We ran DFT (PBE) on a neutral lead vacancy defect in Ti<sub>2</sub>CdPb (I4/mmm) (32-atom cell) and found that its N(E) within ~0.4 eV of E<sub>F</sub> is 1.048 states/eV per atom.

When a thin film exposing the (100) face of silica (SiO<sub>2</sub>) (about 8 Å thick, with Se for the outermost O) is calculated with HSE06 hybrid DFT, the calculated smallest valence-to-conduction band gap at the same k-point is 4.763 eV.

We ran HSE06 hybrid DFT on In2SeTe (Cm) and found that its calculated energy gap is 0.63 eV.

We ran PBE+D3 on Bi3SbSe2STe3 (Cm) and found that its formation energy is -0.26 eV per atom.

We ran PW91 on NiPtPdAu (Cm) and found that its largest single-site spin moment (m<sub>max</sub>) is 0.778 μ_B.

When MgZnGeO<sub>4</sub> (Imma) is calculated with DFT-LDA, the calculated energy gap is 1.91 eV.

When an InGaAlAs<sub>3</sub>(11-20) slab (P3m1) (4.2 Å film) is calculated with PET-MAD-S 1.6+D3(BJ) (machine-learned potential), the specific surface energy is 0.66 J/m².

We ran revPBE+D3(BJ) on Zn substituting for Al (next to 4 As) in Al2PAs (R3m) (1 in 16) (remark: doubtful: the moment doesn't fit the electron count, so bands are partly filled on this k-mesh) and found that its net spin magnetization integrated over the cell is 0.551 μ_B and its largest single-site spin moment (m<sub>max</sub>) is 0.107 μ_B.

We ran WC on a TiPdSi(110) slab (F-43m) (10.3 Å film) (remark: doubtful: it includes the strain energy of another functional's geometry) and found that its specific surface energy is 2.31 J/m².

We ran DFT-LDA on a thin film exposing the (001) face of CoPd (about 9 Å thick ({311} on the underlying cubic axes), with Pt for the outermost Pd) and found that its calculated energy gap is 0.00 eV.

We ran MACE-MPA-0 (machine-learned potential) on a KTiSe<sub>2</sub>(11-20) slab (R3m) (7.5 Å film) and found that its specific surface energy is 0.16 J/m².

We ran PBE+D3(BJ) on an isolated sheet of W<sub>2</sub>S<sub>3</sub>Se (C2/m) (2 layers) and found that its calculated energy gap is 1.36 eV.

When a thin film exposing the (110) face of zinc oxide (ZnO) (about 10 Å thick, with Cd for the outermost Zn) is calculated with DFT (PBE), the ionisation energy is 5.27 eV.

We ran r2SCAN meta-GGA on AlCu2InO4 (P-3m1) and found that its atomic volume is 11.8 Å^3/atom.

When a GeSiC(11-20) slab (P3m1) (9.9 Å film) is calculated with DFT (PBEsol), the electron work function is 4.46 eV.

When iron substituting for scandium (site 2 of 3) in InSc<sub>3</sub>Al<sub>2</sub>N<sub>6</sub> (P3m1) (1 in 9) is calculated with DFT (PBE), the net spin magnetization integrated over the cell is 5 μ_B and the largest single-site spin moment (m<sub>max</sub>) is 3.665 μ_B.

When a sheet of SnPtS2Se2 (C2/m) (2 layers) is calculated with HSE06@PBE, the ionisation energy is 5.83 eV.

When NbWSe4 (P-6m2) is calculated with PBE+D3(BJ), the length of lattice vector a is 3.345 Å and the cell length c is 12.64 Å.

We ran WC on a thin film exposing the (110) face of vanadium monoboride (VB) (about 8 Å thick, with Ta for the outermost V) and found that its electron work function is 4.40 eV.

When a VAlO<sub>3</sub>(0001) slab (R-3) (9.1 Å film) is calculated with PET-OMat-S (machine-learned potential), the specific surface energy is 1.36 J/m².

We ran r2SCAN+SOC on antimony substituting for selenium in PtSe (P4<sub>2</sub>/mmc) (1 in 16) (remark: doubtful: it includes the strain energy of another functional's geometry) and found that its ΔE<sub>sub</sub> is 1.18 eV.

We ran RPBE on a L10 NiFe(110) slab (P4/mmm) (5.2 Å film) (remark: doubtful: the k-mesh, or the interpolation on it, may be too coarse) and found that its net spin moment is 1.75 Bohr magnetons per atom.

When HfWN<sub>2</sub> (P-6) is calculated with r2SCAN meta-GGA, the length of lattice vector a is 5.231 Å, the cell length c is 5.827 Å, the ρ<sub>calc</sub> is 14.08 g/cc, the average nearest-neighbor distance ⟨d<sub>NN</sub>⟩ is 2.091 Å and the mean separation ⟨d⟩ between hafnium and its 3 closest neighbors is 2.166 Å.

As measured, undoped HfSe2 (CdI2 type, P-3m1) has a band gap of 1.13 eV (indirect, optical absorption). We ran r2SCAN+rVV10 on nitrogen substituting for selenium in hafnium diselenide (HfSe<sub>2</sub>) (P-3m1) (under -0.5% of biaxial strain in the (0001) plane, 12.5% N) and found that its calculated largest gap near E<sub>F</sub> is 0.927 eV and its calculated electronic gap between occupied and empty levels is 0.000 eV.

When GaAl<sub>2</sub>P<sub>2</sub>As (P3m1) is calculated with HSE06@PBE, the calculated energy gap is 2.06 eV.

We ran PET-OMat-S (machine-learned potential) on a Ru<sub>2</sub>GeSi(100) slab (P2<sub>1</sub>) (9.5 Å film) and found that its specific surface energy is 1.78 J/m².

When a Sn<sub>2</sub>GeSeTe<sub>2</sub>(11-20) slab (P3m1) (4.3 Å film) is calculated with DFT-LDA, the ionisation energy is 4.81 eV.

We ran DFT (PBEsol) on tantalum substituting for titanium in zirconium titanate (ZrTiO<sub>4</sub>) (I-4m2) (under -1% of biaxial strain in the (001) plane, 1 in 5) (remark: doubtful) and found that its net spin magnetization integrated over the cell is 0.122 μ_B and its largest single-site spin moment (m<sub>max</sub>) is 0.033 μ_B.

When the (001) surface of B20 PtAl (P213) (4.9 Å film) is calculated with MEAM (force field) (remark: doubtful), the specific surface energy is 1.24 J/m².

When a CoFe(11-20) slab (P-6m2) (7.5 Å film) is calculated with DFT (PBEsol) (remark: not the ground state; doubtful), the spin polarization around the Fermi energy is -71.81 %.

Experimentally, Sn3N4 (γ, spinel, Fd-3m) has a band gap of 1.55 eV. We ran HSE03 on tin nitride (Sn<sub>3</sub>N<sub>4</sub>) (P31c) and found that its calculated largest gap near E<sub>F</sub> is 1.326 eV and its calculated electronic gap between occupied and empty levels is 1.326 eV.

We ran WC on SrSn<sub>2</sub>Pb (P4/mmm) and found that its maximum zone-centre phonon frequency ω<sub>max</sub> of the modelled cell is 142.9 cm^-1.